DFT results

| formula | symmetry | system | method | remark | result | measured |
|---|---|---|---|---|---|---|
| orthorhombic Hg2ZnS3 | Imm2 | - | PBE | - | bulk modulus 56 GPa | - |
| rhombohedral ordered Al0.5In1.5S3 | R3 | - | MACE-MPA-0 (machine-learned potential) | - | energy of formation -0.63 eV/atom | - |
| cubic ordered CsBr0.25Cl0.75 | Im-3m | - | PBEsol | - | volume 34.9 Å³/atom | - |
| D03-ordered Fe3Al | - | (110) surface plane, film 6.0 angstroms in thickness | r²SCAN | - | net moment 1.89 μB/atom | - |
| β-GaN | - | - | HSE06@PBE | - | calculated widest gap near the Fermi level 3.037 eV; calculated gap between filled and empty levels 3.037 eV | band gap = 3.3 eV (zincblende, extrapolated to 0 K) |
| hexagonal CrSe | P6_3/mmc | (11-20) surface plane, film 3.7 angstroms in thickness | PBEsol | not the ground state | mean distance to the nearest neighbour 2.442 Å; distance between the film's outermost nuclei 2.317 Å; shortest distance between two atoms 2.442 Å | - |
| triclinic CuMnO2 | P-1 | Ag substituting for Cu, substituted fraction x = 1/8 | LDA+U | - | net spin moment of the cell 0.001 μB; largest spin moment on one atom 3.746 μB | - |
| orthorhombic Ta2TiGe2Si4 | C222 | - | WC | doubtful: it includes the strain energy of another functional's geometry | energy of mixing from Ta3Ge2Si4 and Ti3Ge2Si4 in the C222 structure -26.12 meV/atom | - |
| ZnTe | F-43m | (110) surface, 17.5 Å film | PBE | - | surface energy 0.25 J/m2 | surface energy = 0.56 J/m² ((110) face, fracture energy, fracture experiments) |
| rhombohedral InGaO3 | R3c | Al substituting for Ga, substituted fraction x = 1/8 | HSE06@PBE | - | calculated widest gap near the Fermi level 3.411 eV; calculated gap between filled and empty levels 3.411 eV | undoped InGaO3 (β-Ga2O3 type, C2/m): band gap = 3.3 eV (approximate) |
| La8O4Se3S5 | P1 | - | PBEsol | doubtful | hole mass (harmonic mean over directions) 0.797 m_e | - |
| monoclinic Sn2GeSe6 | C2/m | two-dimensional crystal, 2L | MACE-MPA-0+D3(BJ) (machine-learned potential) | - | cleavage energy 0.38 J/m2 | - |
| CoFe | - | (100)-oriented film, ca. 8 Å thick, outermost iron exchanged for ruthenium | LDA | - | work function 4.49 eV | - |
| TiGe2 | - | (001)-oriented film, ca. 11 Å thick, outermost titanium exchanged for molybdenum | PBE | - | work function 4.46 eV | - |
| ordered GaTe0.5Se0.25S0.25 | - | two-dimensional crystal | HSE06 | doubtful | electron affinity 3.88 eV | - |
| tetragonal ordered PbS0.8Se0.2 | I4/mmm | - | LDA | without LO-TO splitting | top optical phonon 220 cm-1 | - |
| SrVN2 | P21/c | - | PBEsol | - | lattice constant a 6.272 Å; lattice constant b 7.289 Å; lattice constant c 5.573 Å; density 4.764 g/cm³; mean distance to the nearest neighbour 1.994 Å; β of the conventional cell 114.3 ° | - |
| SrTe | - | (001)-oriented film, ca. 13 Å thick, outermost strontium exchanged for tin | r²SCAN | - | electron affinity 4.00 eV | - |
| orthorhombic PtPd3Ni2Si3 | Amm2 | (010) surface plane, film 21.1 angstroms in thickness | r²SCAN | - | density of states within about 0.2 eV of the Fermi level 0.241 states/eV per atom | - |
| cubic Pd | Fm-3m | (001) surface plane, film 9.7 angstroms in thickness | PET-OMat-S (machine-learned potential) | - | surface energy 1.48 J/m2 | Pd (fcc, Fm-3m): mean surface energy = 2.1 J/m² |
| 2H-WTe2 | P63/mmc | sheet, 3 layers | r²SCAN+rVV10 | - | electron affinity 3.74 eV | - |
| orthorhombic TiNbSi2 | Immm | (100) surface plane, film 5.4 angstroms in thickness | PBE | - | mean distance to the nearest neighbour 2.584 Å; distance between the film's outermost nuclei 3.675 Å; shortest distance between two atoms 2.556 Å | - |
| KYF2I2 | R3m | sheet, 2 layers | PET-MAD-S 1.6+D3(BJ) (machine-learned potential) | - | cleavage energy 0.65 J/m2 | - |
| hexagonal BN | P-6m2 | two-dimensional crystal, 4L | PBE0 | doubtful | electron affinity 0.63 eV | BN (cubic, F-43m): electron affinity = -0.3 eV |